DFT (r2SCAN) predicts that TiRuGe [P-62m] has a bulk modulus of 201 GPa. r2SCAN+rVV10 predicts that VOsSb [F-43m] has a bulk modulus of 197 GPa. r2SCAN+rVV10 gives chalcopyrite ZnGeAs2 [I-42d] a bulk modulus of 73 GPa. DFT (PBE) predicts that Ce2CrN3 [Immm] has a bulk modulus of 174 GPa. r2SCAN+rVV10 predicts that spinel-type HgAl2Se4 has a bulk modulus of 74 GPa. In the lab, HgAl2Se4 (defect chalcopyrite, I-4) shows a bulk modulus of 66 GPa (second-order Birch-Murnaghan fit, high-pressure X-ray diffraction). DFT (PBE) predicts that Heusler TmAu2In [Fm-3m] has a bulk modulus of 95 GPa. DFT (r2SCAN) gives calcium molybdate [P4/nbm] a bulk modulus of 84 GPa. Measurements on CaMoO4 (I41/a) find a bulk modulus of 83 GPa. r2SCAN+rVV10 gives HgCdO2 [C2/m] a bulk modulus of 70 GPa. DFT (r2SCAN) predicts that V3Re3RuSi [R3m] has a bulk modulus of 299 GPa. DFT (r2SCAN) gives MoNiSi [Cmcm] a bulk modulus of 267 GPa. DFT (PBE) gives Sc7Sn2B10 [P-6m2] a bulk modulus of 141 GPa. DFT (r2SCAN) gives BaAg2Ge2 [I4/mmm] a bulk modulus of 64 GPa.